Computed values

Crystal & Symmetry & Case & Theory & Hole mobility along the highest-mobility axis (full matrix elements) [cm²/Vs] & Hole mobility perpendicular to the c axis in a tetragonal, trigonal or hexagonal crystal [cm²/Vs] & Mobility of holes in the c direction for tetragonal, trigonal or hexagonal symmetry [cm²/Vs] & Hole mobility weighted by the density-of-states effective mass to the power 3/2 [cm²/Vs] & Momentum scattering time of holes [fs] & p-type Seebeck coefficient magnitude predicted by that model for 10¹⁸ carriers/cm³ [μV/K] \\
\hline
BN & P6_3/mmc & carriers: holes & PBEsol, with HSE06's band energies & 150 & 150 & 16 & 2100 & 95 & 700 \\